{"compound": "aluminum at the Σ17 (530)[001] symmetric tilt boundary of bcc Mo", "system": "on a Mo site at a distance of 0.5 Å from the grain boundary plane, 1 solute atom per 0.87 nm² of boundary", "method": "r²SCAN", "remark": "this method missed its lab check", "segregation energy from a substitutional site in bulk Mo (negative if bound) [eV]": -0.16}